At the r2SCAN meta-GGA level, Al$_{2}$GeO$_{4}$(OH)$_{2}$ [C2/c] shows an electron mass (at 18° from a) of 0.41 m_e, an electron mass (along b) of 0.48 m_e and an electron mass (at 18° from the normal to the ab plane) of 0.49 m_e.

At the r2SCAN meta-GGA level, MgMoIr$_{2}$ [P4/mmm] shows a bulk modulus of 208 GPa.

According to r2SCAN meta-GGA, La$_{6}$Pd$_{5}$Ag [Immm] has a calculated band gap of 0.0 eV.

According to r2SCAN meta-GGA, Ba$_{3}$Sr$_{4}$Mg$_{2}$ [C2/m] has a shear modulus of 7.4 GPa, a Young's modulus of 18.5 GPa, a Poisson ratio of 0.25, a density of 2.93 g/cm³, a hydrostatic bulk modulus of 12.2 GPa and a universal anisotropy index of 0.96.